Simulation summary

Within transition-state theory on optB88-vdW//r2SCAN+rVV10, the reaction [C2H2N3]* + Hf(NMe2)4 → NMe2* + [C2H2N3]Hf(NMe2)3 (Hf(NMe2)4 = tetrakis(dimethylamido)hafnium) at a full inhibitor layer of 1,2,4-triazole (bound by triazole + NH2* → C2H2N3* + NH3; 3.4 per nm²), less one molecule per cell, on a-Si3N4 with 4.3 NH2/nm² and 4.3 NH/nm² (1.16 nm² supercell, gas pressure 10 Pa) (remark: not checked against measurements; its edge-sharing tetrahedra may be unusually reactive; one patch of a glass that a learned potential made; the slab has a lower form; with estimated vibrations) is found to have a log10 of the net rate per site in s⁻¹ at 150 °C, ignoring competing reactions of -12.4, a log10 of the net rate per site in s⁻¹ at 250 °C, ignoring competing reactions of -11.1 and a log10 of the net rate per site in s⁻¹ at 350 °C, ignoring competing reactions of -10.1.
The reaction O-H* + RuCpEt(CO)2 → O-Ru(C5H5)(CO)2* + C2H6 (RuCpEt(CO)2 = dicarbonyl(cyclopentadienyl)(ethyl)ruthenium) on amorphous TiO2 with 4.1 OH per nm² (1.46 nm² cell, gas at 10 Pa) was studied in transition-state theory on rev-vdW-DF2//r2SCAN+rVV10 (remark: this method missed its lab check on sticking probabilities; one patch of a glass that a learned potential made), where its log10 of the net rate per site in s⁻¹ at 150 °C, ignoring competing reactions equals -3.7, its log10 of the net rate per site in s⁻¹ at 250 °C, ignoring competing reactions equals -3.3, its log10 of the net rate per site in s⁻¹ at 350 °C, ignoring competing reactions equals -3.0 and its log10 of the net rate per site in s⁻¹ at 450 °C, ignoring competing reactions equals -2.8.
Within transition-state theory on r2SCAN+rVV10, the reaction [C4H11O3P]* + Ru(tmm)(CO)3 → [C4H11O3P]Ru(tmm)(CO)2* + CO (Ru(tmm)(CO)3 = tricarbonyl(trimethylenemethane)ruthenium) at a full inhibitor layer of butylphosphonic acid (bound by BuPO3H2 + OH* → PC4H10O3* + H2O; 4.5 per nm²) on hydroxylated m-ZrO2(-111) with 4.5 bridging OH/nm² (1.33 nm² supercell, gas pressure 10 Pa) (remark: not checked against measurements; an unconfirmed saddle; the reference layer relaxed to a lower form; the separated products may be too high; with estimated vibrations) is found to have a log10 of the net rate per site in s⁻¹ at 150 °C, ignoring competing reactions of -21.5, a log10 of the net rate per site in s⁻¹ at 250 °C, ignoring competing reactions of -17.3 and a log10 of the net rate per site in s⁻¹ at 350 °C, ignoring competing reactions of -14.5.
The reaction HfCp(NMe2)3 → C11H22HfN3* + H* (by C-H scission; HfCp(NMe2)3 = (cyclopentadienyl)tris(dimethylamido)hafnium) at a full inhibitor layer of pyrrole (bound by pyrrole → C4H4N* + ½ H2; 4.0 per nm²), less one molecule per cell, on bare Cu(111) slab (1.48 nm² supercell, gas pressure 10 Pa) was studied in transition-state theory on r2SCAN+rVV10 (remark: not checked against measurements; a product has no bond to the surface, and might desorb; assumes that the H is carried off; with estimated vibrations), where its log10 of the net rate per site in s⁻¹ at 150 °C, ignoring competing reactions equals 3.5, its log10 of the net rate per site in s⁻¹ at 250 °C, ignoring competing reactions equals 2.4 and its log10 of the net rate per site in s⁻¹ at 350 °C, ignoring competing reactions equals 1.6.
The reaction [C2F3O2]* + Ru(EtCp)2 → EtCp* + [C2F3O2]Ru(EtCp)* (Ru(EtCp)2 = bis(ethylcyclopentadienyl)ruthenium) at a full inhibitor layer of CF3COOH (bound by CF3COOH → C2O2F3* + ½ H2; 6.3 per nm²) on bare Ru(0001) slab (1.57 nm² supercell, gas pressure 10 Pa) was studied in transition-state theory on r2SCAN+rVV10 (remark: not checked against measurements; a structure isn't fully relaxed; a surface atom is drawn up, over an unknown barrier; from a constrained structure, not a true saddle; its electronic state is in doubt; the final products' energy is unknown; with estimated vibrations), where its log10 of the net rate per site in s⁻¹ at 150 °C, ignoring competing reactions equals -102.4, its log10 of the net rate per site in s⁻¹ at 250 °C, ignoring competing reactions equals -83.1 and its log10 of the net rate per site in s⁻¹ at 350 °C, ignoring competing reactions equals -70.0.
Within transition-state theory on ωB97M-V//r2SCAN+rVV10, the reaction O-H* + Hf(NMe2)4 → O-Hf(NMe2)3* + HNMe2 (Hf(NMe2)4 = tetrakis(dimethylamido)hafnium) at a full inhibitor layer of bis(dimethylamino)dimethylsilane (bound by SiMe2(NMe2)2 + H* → SiC4H12N* + C2H7N; 1.8 per nm²) on amorphous Al2O3 with 7.2 OH per nm² (1.11 nm² cell, gas at 10 Pa) (remark: not checked against measurements; one patch of a glass that a learned potential made; the slab has a lower form; the top may be a constrained point on the way into the layer; with estimated vibrations) is found to have a log10 of the net rate per site in s⁻¹ at 150 °C, ignoring competing reactions of -1.4, a log10 of the net rate per site in s⁻¹ at 250 °C, ignoring competing reactions of -2.5 and a log10 of the net rate per site in s⁻¹ at 350 °C, ignoring competing reactions of -3.2.
Within transition-state theory on optB88-vdW//r2SCAN+rVV10, the reaction [C4H10O3P]* + Ru(tmm)(CO)3 → [C4H10O3P]Ru(tmm)(CO)2* + CO (Ru(tmm)(CO)3 = tricarbonyl(trimethylenemethane)ruthenium) at a full inhibitor layer of butylphosphonic acid (bound by BuPO3H2 → PC4H10O3* + ½ H2; 5.6 per nm²), less one molecule per cell, on pristine (100) surface of TiN (1.78 nm² supercell, gas pressure 10 Pa) (remark: not checked against measurements; from a constrained structure, not a true saddle; the final products' energy is unknown; with estimated vibrations) is found to have a log10 of the net rate per site in s⁻¹ at 150 °C, ignoring competing reactions of -43.1, a log10 of the net rate per site in s⁻¹ at 250 °C, ignoring competing reactions of -35.3 and a log10 of the net rate per site in s⁻¹ at 350 °C, ignoring competing reactions of -30.0.
Within transition-state theory on HSE06-D3(BJ)//r2SCAN+rVV10, the reaction O-H* + HfCp2Me2 → O-Hf(C5H5)2Me* + CH4 (HfCp2Me2 = bis(cyclopentadienyl)dimethylhafnium) at a full inhibitor layer of (dimethylamino)trimethylsilane (bound by SiMe3(NMe2) + H* → SiC3H9* + C2H7N; 2.8 per nm²) on amorphous SiO2 surface bearing 4.1 OH groups per nm² (1.45 nm² supercell, gas pressure 10 Pa) (remark: not checked against measurements; an upper limit; from a constrained structure, not a true saddle; one patch of a glass that a learned potential made; the final products' energy is unknown; the slab has a lower form; the true top may be higher; with estimated vibrations) is found to have a log10 of the net rate per site in s⁻¹ at 150 °C, ignoring competing reactions of -26.1, a log10 of the net rate per site in s⁻¹ at 250 °C, ignoring competing reactions of -21.5 and a log10 of the net rate per site in s⁻¹ at 350 °C, ignoring competing reactions of -18.3.
The reaction Hf(NMe2)4 → C8H23HfN4* + H* (by C-H scission; Hf(NMe2)4 = tetrakis(dimethylamido)hafnium) at a full inhibitor layer of butanethiol (bound by BuSH → C4H9S* + ½ H2; 5.4 per nm²), less one molecule per cell, on bare Pt(111) (1.67 nm² cell, gas at 10 Pa) was studied in transition-state theory on optB88-vdW//r2SCAN+rVV10 (remark: not checked against measurements; a product has no bond to the surface, and might desorb; an unconfirmed saddle; assumes that the H is carried off; with estimated vibrations), where its log10 of the net rate per site in s⁻¹ at 150 °C, ignoring competing reactions equals -14.6, its log10 of the net rate per site in s⁻¹ at 250 °C, ignoring competing reactions equals -13.0 and its log10 of the net rate per site in s⁻¹ at 350 °C, ignoring competing reactions equals -11.9.
Within transition-state theory on rev-vdW-DF2//r2SCAN+rVV10, the reaction [C5HF6O2]* + HfCp(NMe2)3 → NMe2* + [C5HF6O2]Hf(C5H5)(NMe2)2* (HfCp(NMe2)3 = (cyclopentadienyl)tris(dimethylamido)hafnium) at a full inhibitor layer of hexafluoroacetylacetone (enol) (bound by Hhfac + OH* → C5HO2F6* + H2O; 2.5 per nm²) on amorphous HfO2 with 6.7 OH per nm² (1.19 nm² cell, gas at 10 Pa) (remark: not checked against measurements; from a constrained structure, not a true saddle; one patch of a glass that a learned potential made; the final products' energy is unknown; with estimated vibrations) is found to have a log10 of the net rate per site in s⁻¹ at 150 °C, ignoring competing reactions of -53.0, a log10 of the net rate per site in s⁻¹ at 250 °C, ignoring competing reactions of -44.2 and a log10 of the net rate per site in s⁻¹ at 350 °C, ignoring competing reactions of -38.3.
Within transition-state theory on optB88-vdW//r2SCAN+rVV10, the reaction MoCl5 → MoCl4* + Cl* at a full inhibitor layer of trimethoxy(phenyl)silane (bound by SiPh(OMe)3 → SiC9H13O3* + ½ H2; 1.3 per nm²), less one molecule per cell, on bare Mo(110) slab (1.54 nm² supercell, gas pressure 10 Pa) (remark: not checked against measurements; an upper limit; other bonds change too; the adsorbed precursor is ionized, so this holds only at about one per cell; with estimated vibrations) is found to have a log10 of the net rate per site in s⁻¹ at 250 °C, ignoring competing reactions of 4.1, a log10 of the net rate per site in s⁻¹ at 400 °C, ignoring competing reactions of 4.1 and a log10 of the net rate per site in s⁻¹ at 550 °C, ignoring competing reactions of 4.0.
Within transition-state theory on optB88-vdW//r2SCAN+rVV10, the reaction [C2H3O2]* + Hf(NMe2)4 → NMe2* + [C2H3O2]Hf(NMe2)3* (Hf(NMe2)4 = tetrakis(dimethylamido)hafnium) at a full inhibitor layer of acetic acid (bound by AcOH → C2H3O2* + ½ H2; 7.4 per nm²) on bare W(110) slab (1.48 nm² supercell, gas pressure 10 Pa) (remark: not checked against measurements; from a constrained structure, not a true saddle; the final products' energy is unknown; with estimated vibrations) is found to have a log10 of the net rate per site in s⁻¹ at 150 °C, ignoring competing reactions of -87.4, a log10 of the net rate per site in s⁻¹ at 250 °C, ignoring competing reactions of -72.0 and a log10 of the net rate per site in s⁻¹ at 350 °C, ignoring competing reactions of -61.5.